First-principles data

According to PBE, barium lanthanum silicide (BaLaSi) (#129) has a density of 4.91 g/cm³, a cohesive energy of 3.94 eV/atom and a states at Fermi level of 1.32 per eV per atom.
At the r2SCAN level, Gd₃CNBr (#156) shows a volume of 19.5 Å³/atom.
At the r2SCAN level, Bi2Ti2O7 (Fd-3m) shows a density of 7.56 g/cm³, an energy above competing phases of 56 meV/atom and a cohesive energy of 5.45 eV/atom.
At the r2SCAN level, intermetallic YRhCu₄ (#216) shows a volume of 14.1 Å³/atom.
According to the learned potential PET-MAD, at its own relaxed structure and not DFT's, potassium sodium lanthanum fluoride (K₂NaLaF₆) (#14) has a volume in a learned potential, at its own relaxed structure of 17.62 Å³ per atom, a formation energy in a learned potential, at its own relaxed structures of -3.528 eV per atom and an energy above rivals in a learned potential, at its own relaxed structures of 86 meV per atom.
At the vdW-DF-cx level, the SmSCl(001) surface (#59) shows a surface energy of 0.13 J/m2.
At the r2SCAN level, Heusler TmPd₂In shows a density of 11.05 g/cm³, an energy above competing phases of -35 meV/atom and a states at Fermi level of 0.45 per eV per atom.
According to HSE06+D3, beryllium aluminum telluride (BeAl₂Te₄) (#121) has a calculated least direct gap of 2.42 eV, a density of 4.98 g/cm³ and an energy above competing phases of -10 meV/atom.